Calculated properties

Calculations on Al-site vanadium in aluminum nitride (charge -1, spin 3/2, about C1 symmetry, nucleus: N with 3 Al at 1.83 to 1.85 Å and 1 V at 2.07 Å, 2.07 Å from the atom with the most spin) with PBEsol on HSE06 geometries yield a ¹⁴N Fermi contact hyperfine constant of -2.05 MHz, a ¹⁴N anisotropic hyperfine constant b (A∥ = a + 2b) of -0.64 MHz, a C_Q(¹⁴N) of 0.23 MHz and a spin-up minus spin-down electron count in the atom's Voronoi cell of 0.070 electrons.